At the HSEsol level, Au<sub>3</sub>Ba (space group R-3m) shows a calculated bandgap of 0.00 eV.

At the hybrid DFT (HSE06) level, Ge<sub>2</sub>TeSe<sub>4</sub>S<sub>2</sub> (space group C2) (remark: doubtful) shows a calculated bandgap of 0.41 eV.

At the DFT (PBEsol) level, Hg<sub>5</sub>ZnSe<sub>4</sub>Te<sub>2</sub> (space group P3m1) shows a calculated bandgap of 0.00 eV.

According to vdW-DF2, ZnHg<sub>2</sub>Cd<sub>2</sub>Te<sub>5</sub> (space group Cm) has a calculated bandgap of 0.00 eV.